r2SCAN+U, with independent particles gives tetragonal Ti2Nb7O9 [No. 123] (gap: HSE06, wavelength: 310, period: 100, width: 30, height: 150) a film's refractive index n at 310 nm of 1.68 and a film's extinction coefficient k at 310 nm of 1.77.